Simulation summary

compound; symmetry; case; theory; remark; result
tetragonal FeCu₃; #123; -; EAM (force field); doubtful; "Voigt–Reuss–Hill shear modulus 40.49 GPa; E_VRH 110.0 GPa; Poisson's ratio (Voigt–Reuss–Hill average) 0.359"
rhombohedral lanthanum ferrite; #167; -2% uniaxial strain along [0001]; r²SCAN+rVV10; doubtful: the average over energy may be far from the value at the Fermi level itself, and can even change the other way; D(E) averaged from about 0.2 eV below to about 0.2 eV above EF 0.256 states/eV per atom